DFT-HSE06 run on wurtzite GaN in P63mc, B on Ga's site next to interstitial N, charge +2, spin 1/2, about Cs symmetry, nucleus: Ga with 4 N at 1.91 to 2.00 Å, 2.78 Å from the atom with the most spin, mean of 4 alike (remark: the isotropic part lacks core polarization) finished: smallest-magnitude principal value of the ⁶⁹Ga hyperfine tensor = 80.1 MHz, gallium-69 hyperfine parameter along the principal axis of second-strongest coupling = 81.2 MHz, ⁶⁹Ga A-tensor eigenvalue of largest magnitude = 117 MHz
DFT-HSE06 run on ZnGaInO₄ in P2/m, chromium on the gallium site (Cr_{Ga}), Ga and Zn ordered in rows, charge 0, spin 3/2, about Cs symmetry, nucleus: Ga with 5 O at 1.86 to 2.20 Å, 3.36 Å from the atom with the most spin, mean of 2 alike (remark: the isotropic part lacks core polarization) finished: smallest-magnitude principal value of the ⁶⁹Ga hyperfine tensor = 23.3 MHz, gallium-69 hyperfine parameter along the principal axis of second-strongest coupling = 23.8 MHz, ⁶⁹Ga A-tensor eigenvalue of largest magnitude = 26.4 MHz
DFT-HSE06 run on beta-Ga2O3 in C2/m, Zn on Ga's site, charge 0, spin 1/2, on the Ga site with 4 O at a mean 1.84 Å, about Cs symmetry, nucleus: Ga with 6 O at 1.93 to 2.14 Å, 4.7 Å from the atom with the most spin, mean of 2 alike (remark: the isotropic part lacks core polarization) finished: smallest-magnitude principal value of the ⁶⁹Ga hyperfine tensor = -2.99 MHz, gallium-69 hyperfine parameter along the principal axis of second-strongest coupling = -3.90 MHz, ⁶⁹Ga A-tensor eigenvalue of largest magnitude = -3.96 MHz